First-principles data

InGaZnO4 in P2/m, Rh on Ga's site, Ga and Zn ordered in rows, charge 0, spin 1, about Cs symmetry, nucleus: Ga with 5 O at 1.90 to 2.08 Å, 3.07 Å from the atom with the most spin; DD-PBE0 on HSE06 geometries (remark: the isotropic part lacks core polarization); ⁶⁹Ga isotropic hyperfine coupling: -9.93 MHz; b(⁶⁹Ga) (axial hf term, A∥ = a + 2b): 0.46 MHz
N diffusion along the coincidence interface of Cu(111) with N-terminated WC-type TaN(0001), lattices matched 4:3 by surface cells, in-plane rotation 30°, TaN lattice strained to fit by -0.6% and -0.6%; PBEsol (remark: the same calculation in r2SCAN missed its lab check; an idealized interface); E_m(N_i) along [-101]: 1.10 eV; E_m(N_i) along [1-21]: 1.10 eV
Ta on Hf's site near the interface of monoclinic HfO2(001) on amorphous SiO2, depth 1.0 Å into m-HfO₂ measured from interface 2, 7 O neighbours; HSE06 (remark: one site in one model); total spin magnetisation in charge state +1: 0.00 Bohr magnetons; nearest-neighbour distance of the Ta atom (Ta–O), q = +1: 1.821 Å; intrinsic atomic orbital charge, Ta atom, q = +1: 1.89 e
In vacancy in the interfacial region between Al₂O₃ and the As-terminated In₀.₅Ga₀.₅As(001) substrate, 2.3 Å into the In0.5Ga0.5As from interface 2, the lower As-terminated (001) face of In0.5Ga0.5As against Al2O3, at a site bonded to 4 As, Fermi level at the VBM of In0.5Ga0.5As, against tetragonal In; HISS (remark: one site in one model; the defect moves or rebonds away from this site; a hybrid's energy for a metal is a doubtful reference; not checked against measurements); defect formation energy E_f for q = +1: 1.80 eV; defect formation energy E_f for q = 0: 2.85 eV; defect formation energy E_f for q = -1: 3.93 eV
MgZn₇Se₈ in F-43m, No. 216, phosphorus on the zinc site, ordered alloy, 24g site with 4-fold Se coordination, mean Se distance 2.46 Å, growth regime giving the lowest formation energy, P and Zn chemical potentials of 0 and -1.35 eV referenced to the elemental phases; r2SCAN with HSE06 band edges (remark: an unsure finite-size correction; not checked against measurements); defect formation energy ΔH_D,q (q = +3, E_F = E_V): 0.42 eV
a-In-Hf-Zn-O (In:Hf:Zn = 3:1:2) containing an H_i defect, structure 2, 145 atoms per cell, E_F = E_C, μ = ½E(H₂); DD-PBE0 (remark: a learned potential made the glass; the activation energy is too high, to judge by measurements on In-Ga-Zn oxides); E_form,min + E_mig (long-range), charge +1: 0.73 eV
hydroxylated α-cristobalite SiO₂(101) (single silanols, 4.9 OH/nm²), Mn atom (in HMnO; bonded to O, and to 2 O of the surface) of the adsorbed product of the step O-Mn(EtCp)* + H2O → O-Mn(OH)* + EtCpH (earlier: Mn(EtCp)2 binds at O-H and loses EtCp as EtCpH), at a coverage of 0.61/nm²; r2SCAN on r2SCAN+rVV10 geometries (remark: the product may have lower forms); Q_Bader of Mn (ground state): 1.46 e; ground-state local spin moment of Mn: 4.26 Bohr magnetons
SiO₂ on (110)-oriented Si, O atom (bonded to 2 Si at 1.62 to 1.66 Å with an angle of 155°; 2.9 Å from the defect's centre; 0.4 Å into the amorphous SiO2 from the interface) at a Si dangling bond (backed by two O and one Si) with added NH2 (charge 0; 1.7 Å into the amorphous SiO2 from the interface) in a stack; PBEsol ΔSCF on HSE06 geometries (remark: atoms' shifts narrowly missed their lab check; one small model of the interface); ΔE_B(O 1s) referenced to the average line position inside the a-SiO₂ layer without the defect: -0.74 eV; initial-state (IS) core-level shift ΔE_IS of O 1s, with the mean binding energy inside the defect-free amorphous SiO₂ taken as zero: 0.31 eV; final-state shift ΔE_FS(O 1s) vs. the mean line inside a-SiO₂ without the defect: -1.05 eV
amine-functionalized monoclinic HfO₂(001) bearing 3.8 bridging NH₂ and 3.8 bridging OH groups per square nanometer, N atom (bonded to 2 H and N, and to Hf of the surface; donating an H bond to O) of intact adsorbed N2H4, at a coverage of 0.95/nm²; HSE06 ΔSCF on r2SCAN+rVV10 geometries (remark: not checked against measurements; the surface is metastable, as it has a lower form); N 1s binding energy minus that of N bonded to 2 H and N in gaseous N₂H₄: -0.54 eV
reaction Al(Me-amd)Cl2* → Al(Me-amd)Cl* + Cl* on Al-terminated Ni2Al3(10-11), Me-amd: N,N'-dimethylacetamidinate; RPBE//rev-vdW-DF2 (remark: this method puts whole depositions too far uphill); Δ_rE for separately adsorbed species: -0.68 eV
tantalum carbide (TaC) in Fm-3m, No. 225, gallium on the tantalum site; r2SCAN (remark: not checked against measurements); solution energy of Ga relative to bulk Ga and bulk Ta: 3.79 eV
borophosphosilicate glass (BPSG) with 3 B and 2 P atoms per 14 Si atoms (Si₂₈B₆P₄O₇₅ cell), reaction Si-O + H2S → Si-SH + H-O of one molecule with one Si-O bond, for one representative 1.61 Å Si–O bond, attacked Si coordinated by 4 O, leaving O by 2 Si, Si–O–Si angle 150°; r2SCAN+rVV10 (remark: this method missed its lab check on reaction energies; the glass is a bond-switching model); reaction Gibbs energy at 25 °C and 1 bar partial pressure of each gas: 1.96 eV; reaction Gibbs energy at 400 °C and 1 bar partial pressure of each gas: 2.58 eV; reaction Gibbs energy at 900 °C and 1 bar partial pressure of each gas: 3.35 eV
the gas-phase dissociative ionization e⁻ + MnCp(CO)2(OH2) → Mn(CO)2(OH2)⁺ + Cp + 2 e⁻; PBE0-D3(BJ)//ωB97X-D3(BJ) (remark: not checked against measurements); thermochemical threshold at 0 K: 9.18 eV
gas-phase conversion of W(NH₂)₃F₃ to W(NH₂)₄F₂ via protonolysis by NH₃ with release of HF; transition-state theory with Eckart tunneling on PBE0-D3(BJ)//ωB97X-D3(BJ) (remark: the same calculation in ωB97M-V missed its lab check on rates); log10 rate constant (cm3 molecule-1 s-1, 100 °C, high-P limit): -25.5; log10 rate constant (cm3 molecule-1 s-1, 200 °C, high-P limit): -23.0; log10 rate constant (cm3 molecule-1 s-1, 300 °C, high-P limit): -21.3; log10 rate constant (cm3 molecule-1 s-1, 400 °C, high-P limit): -20.1
interstitial C at the Σ5 (310)[001] symmetric tilt grain boundary in bcc Mo, one C atom per 0.31 nm² of boundary, pulled along its normal at 0 K with the lateral lattice held, 52-site bicrystal 5.2 Å across at its narrowest with boundaries 13 Å apart, strain counted from the clean bicrystal's length, tension positive; RPBE; normal traction at 0% strain: -3.2 GPa; normal traction at 3% strain: 8.3 GPa; normal traction at 6% strain: 17.6 GPa; normal traction at 9% strain: 24.5 GPa; normal traction at 12% strain: 29.1 GPa; normal traction at 12.75% strain: 25.6 GPa
interstitial H in non-crystalline In-W oxide of metal ratio In:W = 14:1, avg. over sites; r2SCAN (remark: a learned potential made the glass; not checked against measurements; the RPA puts such levels lower in energy; single trapped electrons weren't searched, and may be lower in hybrids; some of its traps are shallow in r2SCAN, and may ionise in a larger cell); (−/+) transition level below the conduction band: -0.97 eV; E_c − E(+1/-1), both charge states taken after any downhill hop: -0.99 eV